First-principles data

[harmonic transition-state theory on RPBE//rev-vdW-DF2] bond scission of adsorbed NH2NH that gives NH2N* and H* on molybdenum (321): log10 kf(200 °C) in s⁻¹ = 4.6, log10 kf(300 °C) in s⁻¹ = 6.2, log10 kf(400 °C) in s⁻¹ = 7.3, base-10 logarithm of the per-site reverse rate constant in s⁻¹ at 300 °C and unit coverages = -0.5
[PBE0-D3(BJ)] gas-phase reaction SbH3 + HF → SbH2F + H2: magnitude of the imaginary frequency at the transition state = 1228 cm⁻¹, r‡(F···H), breaking = 1.221 Å, r‡(Sb···H), breaking = 2.038 Å, transition-state H-H bond length (bond being formed) = 0.957 Å, transition-state Sb-F bond length (bond being formed) = 2.228 Å
[one-shot HSE06 on r²SCAN+rVV10 orbitals and geometries] free-standing (10-11) film of 2 cation layers cut from hexagonal (P-3m1) La2O3, indexed on a 3.9 × 3.9 × 6.1 Å cell, bare (remark: not checked against measurements; the film left that phase as it relaxed, and what it became depends on the search; the k-mesh can miss a band edge): IP (average of both sides) = 5.71 eV, electron affinity averaged over both surfaces = 1.21 eV, calculated E_gap (counting any surface states) = 4.50 eV
[ωB97X-D3(BJ)] gas-phase protolysis SiH3N(CH3)2 + HCOOH → SiH2(N(CH3)2)(OCHO) + H2: ΔrS(298 K, 1 bar) = -51.9 J/(mol K), ΔZPE of reaction = -15.6 kJ/mol
[DD-PBE0 + transition-state theory with r²SCAN prefactors] H at an interstitial site in amorphous In-Ga-Zn oxide (In:Ga:Zn = 1:3:6 at. ratio), 154-atom sample no. 5 (remark: a learned potential made the glass; the activation energy is too high, to judge by measurements; the highest saddle's energy is only estimated): log10 D (cm²/s) at 100 °C, q = +1 = -18.3, log10 D (cm²/s) at 200 °C, q = +1 = -14.9, log10 D (cm²/s) at 300 °C, q = +1 = -12.6, log10 D (cm²/s) at 400 °C, q = +1 = -11.0
[B2GP-PLYP-D3(BJ)//ωB97X-D3(BJ)] gaseous IrO2I2, name: diiododioxoiridium (remark: not checked against measurements; spin-contaminated; probably a little low, as the bonds to iodine come out too short): EA (vertical) = 2.94 eV
[PBEsol + Boltzmann transport with a constant mean free path] Y4PtGa12 (Im-3m), r2SCAN structure (remark: the same calculation in r2SCAN missed its lab check): single-band carrier concentration at 295 K from the absolute value of the mean RH = 1.26 ×10²² cm⁻³, Hall mobility per nm of mean free path at 295 K = 1.86 cm2/V·s
[rev-vdW-DF2] overlayer of N(CH3)2 on Si-terminated NiSi2(111), 1.15 nm² cell: φ (coverage 6.1 nm⁻²) = 3.47 eV, Δq_Bader per adsorbate (mean, negative for electron gain) at 6.1 nm⁻² = -0.74 e